Computed values

Task: estimate the transition-state theory on ωB97M-V//r²SCAN+rVV10 result for the reaction O-[C4H12NSi]* + Ta(NMe2)5 → O-Ta(NMe2)4* + [C4H12NSi]NMe2 (Ta(NMe2)5 = pentakis(dimethylamido)tantalum) at a full inhibitor layer of bis(dimethylamino)dimethylsilane (bound by SiMe2(NMe2)2 + H* → SiC4H12N* + C2H7N; 2.1 per nm²) on amorphous SiO2 with 4.1×10¹⁴ OH/cm² (surface cell area 1.45 nm², p = 10 Pa) (remark: not checked against measurements; a higher saddle may lie on the way; an unconfirmed saddle; one patch of a glass that a learned potential made; the slab has a lower form; with estimated vibrations).
Answer: log10 of the net rate per site in s⁻¹, ignoring competing reactions (150 °C) -34.9, log10 of the net rate per site in s⁻¹, ignoring competing reactions (250 °C) -29.4 and log10 of the net rate per site in s⁻¹, ignoring competing reactions (350 °C) -25.6